Computed values

BaH$_{2}$O$_{7}$Br$_{2}$ in C2/c, neutral missing Br atom ($\mathrm{v_{Br}}$), 24-atom host supercell
functional: PBE0
theoretical largest energy gap near the Fermi level: 4.189 eV
theoretical energy gap between occupied and unoccupied states: 4.189 eV
total magnetic moment per cell: 1 Bohr magnetons
largest atomic spin magnetic moment: 0.344 Bohr magnetons